Computed values

1. CoCu3 (Pm-3m): RPBE largest spin moment on one atom 1.518 μB, energy of mixing from Co and Cu in the Fm-3m structure 174.3 meV/atom
2. (010)-oriented Sn2PbSi surface (P21/m), slab thickness = 8.9 Å: LDA work function 4.66 eV
3. SnSb (tin antimonide) (P4/mmm), (100)-oriented surface, slab thickness = 9.3 Å: LDA density of states within about 0.2 eV of the Fermi level 0.557 states/eV per atom
4. SbVC2 (R3m), sheet, 2 layers: LDA (remark: doubtful) ionization energy 5.98 eV
5. TaGe2 (tantalum digermanide), (0001) film, approximately 9 Å thick, with As on the outermost Ge sites: LDA work function 4.69 eV
6. (11-20)-oriented ordered Ga0.5Al0.5N surface (R3m), slab thickness = 7.8 Å: PET-OMat-S (machine-learned potential) surface energy 2.00 J/m²
7. (101)-oriented L10 MnGa surface (P4/mmm), slab thickness = 13.1 Å: GGA-PBE surface energy 1.28 J/m²
8. ordered Hf0.25Zr0.75O2 (I-42m), niobium substituting for zirconium (site 1 of 2), 1 out of 6: GGA-PBE lattice constant a 5.112 Å, lattice constant c 10.56 Å, mean distance from the doped site to its 4 nearest neighbours 2.008 Å, change in volume per atom 0.080 %
9. wurtzite CdTe (P63mc), (10-10) surface, 8.1 Å film: PET-OMat-S+D3(BJ) (machine-learned potential) surface energy 0.32 J/m²
10. In3P2As (P-3m1), neutral vacant phosphorus site, supercell of 24 atoms: GGA-PBEsol mean outward shift of the defect site's first shell of neighbours 0.114 Å, largest shift of a host atom 0.124 Å
11. (11-20)-oriented SnGe2S3 surface (P3m1), slab thickness = 3.8 Å: GGA-PBEsol electron affinity 3.81 eV
12. (10-10)-oriented TiMoN2 surface (P-3m1), slab thickness = 7.4 Å: SevenNet-l3i5 (machine-learned potential) surface energy 1.56 J/m²
13. GaAlNAs (R3m), iron substituting for gallium, 1 out of 7: PET-OMat-S (machine-learned potential) substitution energy -0.53 eV
14. (010)-oriented MnP-type platinum silicide surface, slab thickness = 3.6 Å: GGA-PBEsol surface energy 1.38 J/m²
15. MoSiC2 (P3m1), Al substituting for Si (site 2 of 2), 1 in 8: GGA-PBE substitution energy 0.59 eV
16. Bi2Sb2Se3Te2S (Cm): r2SCAN+D4 (remark: doubtful: the gap is so narrow that the bands may be inverted) hole mass (harmonic mean over directions) 0.139 m_e
17. WSeTe (Cm), neutral vacant tungsten site (next to 2 Se and 4 Te), 24 atoms per supercell, pure elements as reference: rVV10 formation energy 2.06 eV
18. ordered GaSe0.625S0.375, sheet: HSE06@PBE computed band gap 3.07 eV
19. Fe3Co (Pmma): EAM (force field) shear modulus (Hill average) 74.36 GPa, Young's modulus (Hill average) 195.9 GPa
20. ZrCuSiAs (P4/nmm), (100) surface, 9.1 Å film: GGA-PBEsol surface energy 1.84 J/m²
21. pyrite-type palladium diselenide, bromine substituting for selenium, 1 out of 16: rVV10 density of states within about 0.4 eV of the Fermi level 0.592 states/eV per atom
22. Zr6AlSn (Pm-3), neutral Sn vacancy, 32-atom cell, from the pure elements: GGA-PBEsol formation energy 4.13 eV
23. Hf8C5 (R-3m), titanium substituting for hafnium (3-fold site), 1 out of 16: r²SCAN density of states within about 0.4 eV of the Fermi level 0.377 states/eV per atom
24. ZrSSe (P3m1), sheet, N = 2 layers: optB88-vdW computed smallest direct gap 1.076 eV
25. ordered Cd0.4Hg0.6Se0.2Te0.8 (Imm2): Stillinger-Weber (force field) volume 32.6 Å³ per atom
26. CaLa3Sn2 (P-3m1): r²SCAN formation energy -0.68 eV per atom
27. Tl3Zn (Imm2): GGA-PBEsol (remark: doubtful: the cell and its end members may not have kept one structure) energy of mixing from Tl and Zn in the P63/mmc structure 122.2 meV/atom
28. Sb3GaSeS3Te2 (Cm), sheet, N = 2 layers: r2SCAN+D3(BJ) cleavage energy 0.34 J/m²
29. (110)-oriented thortveitite-type cadmium pyrovanadate surface, slab thickness = 11.1 Å: vdW-DF ionization energy 7.23 eV
30. Ni3AgCu2Sn2 (Cmmm): MACE-MPA-0 (machine-learned potential) formation energy -0.06 eV per atom
31. ZrTiN2 (R-3m), Pb substituting for Ti, 1 in 7: GGA-PBE density of states within about 0.4 eV of the Fermi level 0.362 states/eV per atom
32. ZrSnS4 (P2/m), sheet, 3 layers: PBE+D3(BJ) cleavage energy 0.37 J/m²